First-principles data

crystal	system	functional	remark	orders of magnitude in uptake-rate ratio, TiN(100) over Si3N4, at 150 °C	orders of magnitude in uptake-rate ratio, TiN(100) over Si3N4, at 250 °C	orders of magnitude in uptake-rate ratio, TiN(100) over Si3N4, at 350 °C
bare TiN(100) compared with a-Si3N4 terminated by 4.3 NH2 and 4.3 NH groups per nm²	initial uptake of tricarbonyl(1,3-cyclohexadiene)ruthenium after the inhibitor butanethiol (100 Pa; a full layer wherever it stays), p_precursor = 10 Pa	transition-state theory on r2SCAN+rVV10 (no better than guessing on published processes)	this method missed its lab check on sticking probabilities; first steps on ideal surfaces, not a film's selectivity; one patch of a glass that a learned potential made; the slab has a lower form; this approach missed its lab check on selectivity; uptake on TiN(100) is rough	-50.0	-40.6	-34.3